Calculated properties

Within r²SCAN + Landauer transport, the Σ7 (321)[-111] symmetric tilt grain boundary in CsCl-type RhAl (remark: this method missed its lab check on pure metals' clean boundaries) is found to have a specific resistance of 3.15 fΩ m², a mean electron reflection probability of 57.1 % and a Landauer conductance per area of 0.1814 ×10¹⁵ S/m². the bcc Mo(110) / Rh2Si-terminated MnP-type RhSi(101) junction (listed from the bottom up, matched at 8:2 surface cells, strained by up to 2.7%, each crystal's close-packed rows turned from the last one's by 4°) was studied in r²SCAN + Landauer transport (remark: this method missed its lab check on sharp joins of pure metals; an idealized interface; sensitive to the cell, as the crystal has few channels), where its specific resistance equals 7.27 fΩ m², its mean electron reflection probability (incident from the lower Mo) equals 92.0 %, its mean electron reflection probability (incident from the upper RhSi) equals 47.8 % and its Landauer conductance per area equals 0.09617 ×10¹⁵ S/m². the asymmetric 41.0° grain boundary (1 -11 7)/(3 -3 1) (Σ57) in L12 Al3Sc was studied in PBEsol + Landauer transport (remark: the same calculation in r2SCAN missed its lab check on pure metals' clean boundaries), where its specific resistance equals 1.99 fΩ m², its mean electron reflection probability (incident from the (1 -11 7) grain) equals 53.4 %, its mean electron reflection probability (incident from the (3 -3 1) grain) equals 52.7 % and its Landauer conductance per area equals 0.2662 ×10¹⁵ S/m². the C54 TiSi2(001) / 3 atomic planes of Ta-terminated rock-salt TaN(111) / bcc Mo(110) junction (listed from the bottom up, matched at 6:14:16 surface cells, strained by up to 2.5%, each crystal's close-packed rows turned from the last one's by 18° then 0°, with a the shortest axis and c the longest) was studied in r²SCAN + Landauer transport (remark: this method missed its lab check on sharp joins of pure metals; an idealized interface), where its specific resistance equals 2.61 fΩ m², its mean electron reflection probability (incident from the lower TiSi2) equals 53.4 %, its mean electron reflection probability (incident from the upper Mo) equals 77.8 % and its Landauer conductance per area equals 0.2514 ×10¹⁵ S/m². the Σ77 (8-23)[11-2] symmetric tilt grain boundary in CsCl-type IrAl was studied in PBEsol + Landauer transport (remark: the same calculation in r2SCAN missed its lab check on pure metals' clean boundaries; may not be converged), where its specific resistance equals 5.50 fΩ m², its mean electron reflection probability equals 64.5 % and its Landauer conductance per area equals 0.1172 ×10¹⁵ S/m². Within r²SCAN + Landauer transport, the a fault with a vector of about [0.56 -0.63 0.5], which began as the Al-rich antiphase boundary on (2 1 0) with displacement vector 1/2[1 -1 1] in CsCl-type NiAl (remark: this method missed its lab check on pure metals' clean boundaries; it slid to another displacement vector as it relaxed) is found to have a specific resistance of 0.212 fΩ m², a mean electron reflection probability of 17.7 % and a Landauer conductance per area of 0.8359 ×10¹⁵ S/m². the asymmetric 74° grain boundary (-2 -8 5)/(6 -2 9) in L10 TiAl was studied in LAK + Landauer transport (remark: the same calculation in r2SCAN missed its lab check on pure metals' clean boundaries; a lower structure may exist; a form of nearly equal energy has another resistance; without spin, though a magnetic state lies lower), where its specific resistance equals 1.38 fΩ m², its mean electron reflection probability (incident from the (-2 -8 5) grain) equals 54.0 %, its mean electron reflection probability (incident from the (6 -2 9) grain) equals 52.6 % and its Landauer conductance per area equals 0.3869 ×10¹⁵ S/m². Within LAK + Landauer transport, the hcp Ru(0001) / D022 Al3Hf(112) junction (listed from the bottom up, matched at 14:3 surface cells, strained by up to 2.9%, each crystal's close-packed rows turned from the last one's by 25°) (remark: the same calculation in r2SCAN missed its lab check on sharp joins of pure metals; an idealized interface) is found to have a specific resistance of 2.36 fΩ m², a mean electron reflection probability (incident from the lower Ru) of 84.1 %, a mean electron reflection probability (incident from the upper Al3Hf) of 43.1 % and a Landauer conductance per area of 0.2693 ×10¹⁵ S/m². Within r²SCAN + Landauer transport, the bcc Mo(110) / about 15 Å of melt-quenched TiN / bcc Mo(110) junction (the lowest in energy of 3 small samples, listed from the bottom up, close-packed rows parallel) (remark: this method missed its lab check on sharp joins of pure metals; a learned potential made the glass) is found to have a specific resistance of 5.08 fΩ m², a mean electron reflection probability of 85.5 % and a Landauer conductance per area of 0.1681 ×10¹⁵ S/m². the fcc Cu(001) / Al-terminated CsCl-type RuAl(001) junction (listed from the bottom up, matched at 13:10 surface cells, strained by up to 1.7%, each crystal's close-packed rows turned from the last one's by 15°) was studied in PBEsol + Landauer transport (remark: the same calculation in r2SCAN missed its lab check on sharp joins of pure metals; an idealized interface), where its specific resistance equals 1.06 fΩ m², its mean electron reflection probability (incident from the lower Cu) equals 52.5 %, its mean electron reflection probability (incident from the upper RuAl) equals 58.0 % and its Landauer conductance per area equals 0.5214 ×10¹⁵ S/m². Within r²SCAN + Landauer transport, the asymmetric 73° grain boundary (4 -1 -3)/(-2 1 15) in D023 Al3Zr (remark: this method missed its lab check on pure metals' clean boundaries) is found to have a specific resistance of 2.88 fΩ m², a mean electron reflection probability (incident from the (4 -1 -3) grain) of 57.9 %, a mean electron reflection probability (incident from the (-2 1 15) grain) of 46.7 % and a Landauer conductance per area of 0.1817 ×10¹⁵ S/m². the fcc Ir(111) / one sheet of 2H-TaS2 / fcc Ir(111) junction (listed from the bottom up, matched at 13:9:13 surface cells, strained by up to 1%, each crystal's close-packed rows turned from the last one's by 14° then 14°, the two leads twinned, taking the sheet's zigzag rows) was studied in PBEsol + Landauer transport (remark: the same calculation in r2SCAN missed its lab check on sharp joins of pure metals; an idealized interface), where its specific resistance equals 2.76 fΩ m², its mean electron reflection probability equals 83.9 % and its Landauer conductance per area equals 0.3043 ×10¹⁵ S/m². Within LAK + Landauer transport, the Σ9 (5 5 11)/(1 1 13)[1-10] asymmetric tilt grain boundary in fcc Ir (remark: the same calculation in r2SCAN missed its lab check) is found to have a specific resistance of 0.587 fΩ m², a mean electron reflection probability (incident from the (5 5 11) grain) of 53.6 %, a mean electron reflection probability (incident from the (1 1 13) grain) of 54.0 % and a Landauer conductance per area of 0.9156 ×10¹⁵ S/m². the Σ9(114) symmetric [1-10] tilt boundary in face-centered cubic aluminum was studied in LAK + Landauer transport (remark: the same calculation in r2SCAN missed its lab check), where its specific resistance equals 0.341 fΩ m², its mean electron reflection probability equals 32.6 % and its Landauer conductance per area equals 0.9579 ×10¹⁵ S/m². Within LAK + Landauer transport, bcc-Nb ATGB Σ3 (11-1)/(-1-15) (tilt axis [1-10]) (remark: the same calculation in r2SCAN missed its lab check) is found to have a specific resistance of 0.464 fΩ m², a mean electron reflection probability (incident from the (11-1) grain) of 45.9 %, a mean electron reflection probability (incident from the (-1-15) grain) of 47.1 % and a Landauer conductance per area of 1.003 ×10¹⁵ S/m². Within r²SCAN + Landauer transport, the Σ97 (940)[001] symmetric tilt grain boundary in fcc Cu (remark: this method missed its lab check) is found to have a specific resistance of 0.149 fΩ m², a mean electron reflection probability of 14.7 % and a Landauer conductance per area of 0.9853 ×10¹⁵ S/m².